ordered Mg0.75Zn0.25S in P-43m by HLE16 => orientationally averaged effective hole mass (harmonic average) 0.875 m0
AlGa4AsP4 in Imm2 by DFT-PBEsol => mean atomic volume 20.7 Å3/atom
Cu2CrBr6 (copper chromium bromide) in R3, lattice fixed to that of Cu2CrCl6 by rev-vdW-DF2 => calculated electronic band gap 0.00 eV
SrCaSnP2 in Cmc21 by DFT-HSE06 => calculated electronic band gap 0.74 eV
As2Sb2Se3Te3 in Imm2 by DFT-PBEsol => mean atomic volume 25.8 Å3/atom
Y2CoMoO6 (yttrium cobalt molybdenum oxide) in R-3 by WC (remark: not the ground state; doubtful: the gap is so narrow that the bands may be crossed or inverted) => calculated electronic band gap 0.05 eV
Ta6Te (tantalum telluride) in C2/c by DFT-r2SCAN => density 14.63 g cm⁻³, average nearest-neighbor distance 2.760 angstrom, unit-cell edge length a 7.667 angstrom, lattice parameter b 14.51 angstrom, unit cell dimension c 5.258 angstrom, angle between the a and c axes of the conventional cell 109.7 deg
Co3AgCu2Au2 intermetallic in R3m by DFT-PBEsol => magnetization M 0.65 μB/atom
Y4GeBiSe2 in Imma, at 0.5 GPa by DFT-r2SCAN => electronic DOS in a window of about ±0.4 eV centered on the Fermi energy 0.268 states/eV per atom
Ti3Fe2Ag intermetallic in P4/mmm by PET-OMat-S (machine-learned potential) => mean atomic volume 14.4 Å3/atom
GaAgP2Se6 in P-31c by B3LYP => calculated Eg (direct) 1.834 eV; vs expt.: GaAgP2Se6 (α, orthorhombic, Pbca): band gap = 2.6 eV
ZnAg7 intermetallic in Fm-3m by DFT-PBEsol => electronic DOS in a window of about ±0.2 eV centered on the Fermi energy 0.285 states/eV per atom
AuCu7 in Fm-3m by EAM (force field) => bulk modulus B0 110 GPa
SnHgS2 (tin mercury sulfide) in P3m1 by DFT-PBEsol => mean atomic volume 26.4 Å3/atom
TiCo4Ge3 in I4/mmm, +2.4% biaxial strain in the (001) plane by mBEEF => electronic DOS in a window of about ±0.2 eV centered on the Fermi energy 0.245 states/eV per atom, spin polarisation of the electronic states near the Fermi level 64.10 %, maximum site-projected spin moment 1.052 μ_B
K3BP2 in C2/c by WC (remark: doubtful: it includes the strain energy of another functional's geometry) => E_form -0.38 eV/atom